WC run on ScMnRh2 [P4/mmm] (remark: doubtful: it includes the strain energy of another functional's geometry) finished: formation enthalpy = -0.58 eV per atom